Calculated properties

Task: estimate the DD-RSH-CAM result for gold substituting for niobium (Au_Nb) in B-Nb2O5 (space group No. 15) (remark: spin-orbit coupling matters here, and is left out; less sure for a partly filled d or f shell).
Answer: transition level (3−/4−) above Ev 3.75 eV and transition level (3−/4−) below Ec 1.07 eV

Task: estimate the hybrid DFT (HSE06) result for Ca on Ga's site next to interstitial Li in wurtzite GaN (space group P63mc) (in its lowest form at each charge) (remark: not checked against measurements).
Answer: donor level (1+/0) above Ev 0.29 eV, pressure dependence of the (+1/0) level above EV, d(ET − EV)/dP 6 meV/GPa and shift per unit pressure of the (+1/0) trap depth measured from the conduction band edge, EC − ET 32 meV/GPa

Q: What does DD-r2SCAN give for nickel substituting for tin (Ni_Sn) in rutile SnO2 (space group No. 136) (charge-state-specific ground-state geometry) (remark: the spin is unsure; not checked against measurements)?
A: The double acceptor level (1−/2−) above Ev is 2.55 eV, the pressure dependence of the (-1/-2) level above EV, d(ET − EV)/dP is 35 meV/GPa and the shift per unit pressure of the (-1/-2) trap depth measured from the conduction band edge, EC − ET is 19 meV/GPa.

Task: estimate the DD-RSH-CAM result for interstitial Pt in MgAl2O4 spinel (space group Fd-3m) (remark: a lower state may be missing; spin-orbit coupling matters here, and is left out; less sure for a partly filled d or f shell; the host's gap may be too wide; this method missed its lab check).
Answer: double donor level (2+/1+) above Ev 4.57 eV, double donor level (2+/1+) below Ec 4.66 eV, donor level (1+/0) above Ev 4.93 eV, donor level (1+/0) below Ec 4.30 eV, transition level (0/2−) above Ev 7.15 eV and transition level (0/2−) below Ec 2.08 eV